Simulation summary

[PET-OMat-S (machine-learned potential)] rhombohedral BiGe₂LaO₆ in R3̄m: lowest zone-center optical phonon frequency (negative if imaginary) = 62.91 cm-1
[DFT-PBEsol] chalcopyrite CuGaS₂ in I4̄2d: ΔEf = -0.6 eV atom⁻¹
[DFT-PBEsol] monoclinic Au₅Cu in P2/m: average volume per atom = 16 Å^3/atom
[HSEsol] orthorhombic AlAsGaN in Pmm2, Pmm2 order with 22% unlike pairs (remark: doubtful: it includes the strain energy of another functional's geometry): ΔE relative to the Pmm2 ordered structure (44% unlike pairs) = 1.716 meV atom⁻¹
[DFT-PBEsol] monoclinic CdMg₂Se₄Sn in C2/m: unit-cell edge length a = 13.30 Å, unit-cell parameter b = 3.989 Å, cell length c = 6.865 Å, calculated density = 5.513 g/cm3, average nearest-neighbor distance = 2.771 Å, β angle of the conventional unit cell = 99.86 degrees
[DFT-PBEsol] rhombohedral Au₂CZr₂ in R3̄m: C33 = 249.1 GPa, C44 = 73.87 GPa, Poisson's ratio νH in the Hill approximation = 0.331, aggregate compressional wave velocity VP = 4.387 km/s, vt (polycrystal) = 2.203 km/s, ΘD (elastic) = 286.7 K
[DFT-r2SCAN] orthorhombic Ru₆TaTi₅ in Cmmm, -3% biaxial strain in the (100) plane, other dimensions held: DOS within ~0.4 eV of EF = 0.372 states/eV per atom, E_strain = 51.75 meV atom⁻¹, average in-plane stress (tensile positive) = -19.46 GPa
[DFT (LDA)] orthorhombic Bi₂SbZr₃ in Cmcm, -4.5% uniaxial strain along [010], other dimensions held: DOS within ~0.4 eV of EF = 0.661 states/eV per atom